Computed values

## EtOH adsorbed on bare tetragonal W2N(001), of the β-Mo2N type, not dissociated, surface concentration 0.68E14 cm-2
vdW-DF2 results
remark: the same calculation in r2SCAN+rVV10 missed its lab check; the surface is metastable, as it has a lower form
energy of adsorption, negative when adsorption is favorable: -1.03 eV